At the r2SCAN level, Nb4InTe4Se4(001) surface (space group F-43m) (11.0-Å-thick slab) shows a workfunction of 5.01 eV. According to optB88-vdW, a (110) film of Ca2Pd3 (about 9 Å thick, with La for the outermost Ca) has a workfunction of 3.41 eV. According to PBEsol, a (110)-cut slab of Pd8In (~12 Å slab cut parallel to {100} of the cubic parent structure, with Pt occupying the outermost Pd sites) has a workfunction of 5.73 eV. According to PBEsol+SOC, a (001) film of ThC (about 8 Å thick, with Y for the outermost Th) has a workfunction of 2.64 eV. According to optB86b-vdW, ZnSnBi2(110) surface (space group I-42d) (9.1-Å-thick slab) has a workfunction of 4.40 eV. According to r2SCAN, ZrNb3N4(11-20) surface (space group P-6m2) (6.0-Å-thick slab) has a workfunction of 3.84 eV. At the MS1 level, YNbN2(11-20) surface (space group P63/mmc) (7.9-Å-thick slab) shows a workfunction of 3.15 eV. According to vdW-DF, LaHf2Ir2(100) surface (space group I4/mmm) (6.7-Å-thick slab) has a workfunction of 3.18 eV.